Computed values

HSE06 on r²SCAN geometries predicts that an O atom (bonded to 3 Ga; 2.89 Å from the defect) at an O vacancy (charge +2; the missing O was bonded to 1 In, 2 Ga and 1 Zn; nearest metals Ga at 1.9 Å, Zn at 2.2 Å, In at 2.3 Å, Ga at 2.4 Å and Ga at 3.5 Å) in non-crystalline In–Ga–Zn oxide with [In]:[Ga]:[Zn] = 1:4:1 (remark: such values missed their lab check; a learned potential made the glass; includes a lasting rearrangement of the glass) has an electric quadrupole coupling constant C_Q of the O-17 nucleus of 5.80 MHz. harmonic transition-state theory on r²SCAN+rVV10//rev-vdW-DF2 gives Al(CH3)I* → Al(CH3)* + I*, Al/Cu-terminated η2-CuAl(001), axes b < c < a (remark: the same calculation in rev-vdW-DF2 missed its lab check on barriers; the saddle has no imaginary mode on a rigid slab) a base-10 logarithm of the forward reaction rate constant in s⁻¹ at 200 °C of 9.9, a base-10 logarithm of the forward reaction rate constant in s⁻¹ at 300 °C of 10.3, a base-10 logarithm of the forward reaction rate constant in s⁻¹ at 400 °C of 10.7 and a log10 of the reverse rate constant in s⁻¹ at 300 °C, per site at unit coverages of 10.7. r²SCAN predicts that an O atom (bonded to 2 In and 2 Ga; 3.22 Å from the defect) at an O vacancy (charge 0; the missing O was bonded to 2 In and 2 Ga; nearest metals Ga at 1.6 Å, In at 2.1 Å, Ga at 2.2 Å, In at 2.4 Å and Ga at 3.4 Å) in a-In-Ga-O (cation ratio In:Ga = 2:1) (remark: not checked against measurements; a learned potential made the glass; the structure isn't a minimum in HSE06; with the core hole its sign may differ) has an initial-state O 1s core-level binding energy shift relative to the O average in the defect-free film of 0.11 eV and an initial-state contribution to the O 1s binding energy shift, referenced to the same atom with no defect present of -0.03 eV. HSE predicts that the (N(O) + Cl(O)) complex in baddeleyite (ZrO2) (charge -1, spin 1/2, on the O site with 4 Zr at a mean 2.21 Å and the O site with 3 Zr at a mean 2.09 Å, about C1 symmetry, nucleus: Zr with 6 O at 2.10 to 2.28 Å and 1 Cl at 2.42 Å, with the most spin) (remark: hardly checked against measurements for such a metal; the orbital term is left out, and may be large; the isotropic part lacks core polarization) has a ⁹¹Zr dipolar hyperfine term T (A∥ = a_iso + 2T) of -10.3 MHz. r²SCAN gives the (C(S) + C(S)) complex in molybdenite (MoS2) (space group P63/mmc) (2H polytype, at the measured lattice, charge -2, D3h symmetry, local vibrational mode: the 2nd highest of 4, shared by the defect's C and C, 2-fold degenerate) a harmonic frequency of 703 cm-1 and a harmonic LVM frequency ω of the doubly ¹³C-labeled defect (both ¹²C replaced) of 679 cm-1. r²SCAN+rVV10 predicts that a free-standing (001) film of 6 cation layers cut from tetragonal (P42/nmc) HfO2 (indexed on a 3.6 × 3.6 × 5.2 Å cell, with 2 × (O replaced by 2 F) on each face per 25 Å² cell) (remark: not checked against measurements; the bare film is only metastable; it may have no barrier to the lower form; only metastable) has an E(products) − E(reactants) per O replaced by 2 F when the clean slab reacts with HF and liberates H2O of -2.082 eV and a change in ionization potential relative to the bare film (from the bulk VBM, averaged over both surfaces) of 0.40 eV. r²SCAN gives an extra Fe atom in organosilicate glass (SiCOH) with two methyl groups to three Si (charge +1, mean over cells' lowest sites) (remark: this method missed its lab check; the glass is a bond-switching model) a minimum interatomic distance to Fe of 2.04 angstrom. r²SCAN predicts that an In atom (bonded to 4 O; 2.80 Å from the defect) at interstitial H (charge +1; as a hydroxyl; nearest metals Zn at 2.4 Å, In at 2.6 Å, In at 2.8 Å, In at 2.8 Å and In at 3.4 Å) in a-In-Zn-O (cation ratio In:Zn = 2:1) (remark: such values missed their lab check, which had only other elements; a learned potential made the glass; includes a lasting rearrangement of the glass) has a ¹¹⁵In C_Q of -291 MHz and a quadrupole asymmetry parameter η of 0.81. r²SCAN on r²SCAN+rVV10 geometries gives an isolated SnO2(110) slab of 4 cation planes built from the α-PbO2-like Pbcn phase (indexed with a = 4.7 Å, b = 5.7 Å, c = 5.2 Å, coverage of 2 HF per 39 Å² on each surface) (remark: not checked against measurements; sensitive to the arrangement of H) a magnitude of the vacuum-level step across the film of 0.00 eV. ωB97M-V//ωB97X-D3(BJ) predicts that the gas-phase dissociation SiF2(SMe)⁺ → SiF2 + SMe⁺ (rearranged) (remark: not checked against measurements) has a dissociation energy D_0 of 1.88 eV. r²SCAN + T-matrix and Boltzmann transport gives a Se(Si) center in diamond cubic Si (space group Fd-3m) (electrically neutral) (remark: this method missed its lab check; rough, as it's largely extrapolated to long waves; rough, as its electronic state depends on the k-points; sensitive to a small gap between the defect's levels) a lattice thermal conductivity at 300 K for a defect concentration of 1 × 10²¹ cm⁻³ of 23.0 W/(m K). harmonic transition-state theory on r²SCAN+rVV10//rev-vdW-DF2 gives the Langmuir–Hinshelwood reaction between Si2H6* and Cl* giving SiH3SiH2* and HCl* on Si-terminated TiSi(210) (axis convention b < c < a) (remark: the same calculation in rev-vdW-DF2 missed its lab check on barriers; an adsorbate has partly split; only an estimate, as no saddle converged) a log10(kf/s⁻¹) at 200 °C, per site at unit coverages of 0.5, a log10(kf/s⁻¹) at 300 °C, per site at unit coverages of 2.6 and a log10(kf/s⁻¹) at 400 °C, per site at unit coverages of 4.1. DD-r²SCAN predicts that Al on Ga's site next to interstitial H in wurtzite GaN (space group P63mc) (net spin 1 μB at charge 0 and 0 μB at charge -1) (remark: one charge is never the lowest (negative U); the pair isn't bound at some charges; such barriers missed their lab check, and real ones can be far lower) has a height of the crossing point above the initial-state minimum in the configuration coordinate diagram, electron capture at q = 0 of 0.03 eV, an activation barrier for capture of an electron at charge 0, Marcus model of 0.05 eV and a Marcus-theory energy barrier to hole capture, initial charge -1 of 0.25 eV. r²SCAN on HSE06 geometries gives the (V(N) + Si(B)) complex in B1 N1 (space group F-43m) (charge 0, spin 1, about C3v symmetry, nucleus: N with 4 B at 1.56 to 1.58 Å, 3.39 Å from the atom with the most spin, mean of 3 alike) (remark: in a test radical the isotropic part was over 25% off the all-electron value) a ¹⁴N isotropic hyperfine coupling constant of -0.68 MHz and a ¹⁴N anisotropic hyperfine constant b (A∥ = a + 2b) of 0.39 MHz. ωB97M-V/SMD//B3LYP-D4 predicts that the first intermediate in the aqueous cleavage of the Si-N bond of Si(NH2)3-N(SiH3)2 (a cluster model of silicon nitride) by H2O2 (keeping its O-O bond) (3 further explicit waters, etchant at 1 mol/L, associative path; at this point: adduct) has a Wiberg bond order between the central Si and the leaving N of 0.62, an IAO-derived charge of the silicon center of 1.70 e, an IAO charge on the leaving N of -1.33 e and a Si–O Wiberg index for the newly created bond of 0.51. HSE predicts that Be on Ga's site next to Zn on Ga's site in beta-Ga2O3 (space group C2/m) (in its lowest form at each charge) (remark: not checked against measurements) has an algebraically smallest eigenvalue of Pij, the elastic dipole tensor, in the 0 charge state (positive if the crystal expands) of -1.8 eV, a middle principal value of the elastic dipole tensor Pij at q = 0 (positive = expands the crystal) of 1.2 eV and a maximum eigenvalue of the elastic dipole tensor Pij for q = 0 (positive = expansive) of 3.2 eV.